According to CHGNet 0.3.0 (machine-learned potential), orthorhombic intermetallic Ni5Al3 (No. 65) (under biaxial strain of +3% in the (010) plane) (remark: doubtful: it relaxed to a cell whose proportions differ from the given one's by over 8%; without LO-TO splitting) has a highest Γ-point phonon frequency of 319 cm⁻¹. At the HSE06 level, tetragonal WFe3Si2 (tungsten iron silicide) (No. 123) (under uniaxial strain of -0.75% in the [100] direction) shows a calculated E_gap of 0.00 eV. According to HSE06, cubic Mg2Ag6B (magnesium silver boride) (No. 225) (fixed Mg2Pt6B cell) has a calculated E_gap of 0.00 eV. According to r2SCAN, cubic Sn7C (tin carbide) (No. 215) (shear strain of +4.5% between the [001] and [110] directions) (remark: without LO-TO splitting) has a highest Γ-point phonon frequency of 443 cm⁻¹. According to LDA, TaNiGa (F-43m) (-1% biaxial strain in the (001) plane) has a calculated E_gap of 0.16 eV. At the PBEsol level, orthorhombic YSc2InN4 (yttrium scandium indium nitride) (No. 65) (under biaxial strain of +1% in the (001) plane, other dimensions fixed) shows a wavenumber of the lowest-lying optical phonon at the Brillouin zone centre (negative if imaginary) of 97.05 cm⁻¹. According to r2SCAN, tetragonal intermetallic BaAuIn3 (No. 107) (remark: without LO-TO splitting) has a highest Γ-point phonon frequency of 145 cm⁻¹. At the LDA level, triclinic AlCdInSeTe3 (No. 1) shows an electron effective mass of 0.12 m_0. At the r2SCAN level, AgAu3In8 (Pm-3m) shows a density of electronic states g(E) within roughly 0.4 eV on either side of the Fermi level of 0.317 states/eV per atom, a max. Γ phonon freq. (computed cell) of 148.6 cm⁻¹ and a mixing energy relative to AuIn2 and AgIn2 in the Fm-3m structure of 0.684 meV per atom. At the TM level, tetragonal intermetallic MgZrRuAu (No. 99) shows an atomic volume of 17.3 Å³ per atom. According to PBEsol, orthorhombic GaAl4N5 (gallium aluminum nitride) (No. 44) has a compression modulus of 198 GPa. In the lab, MgSe (rock salt, Fm-3m) shows a refractive index of 2.44 (at 589 nm). In the lab, MgSe (rock-salt, Fm-3m) shows an electronic permittivity of 5.95. According to PBEsol, tetragonal MgSe (magnesium selenide) (No. 136) has a direction-averaged optical dielectric constant of 4.548, a polarization-averaged long-wavelength refractive index of 2.133 and a birefringence (n_e − n_o) of -0.004.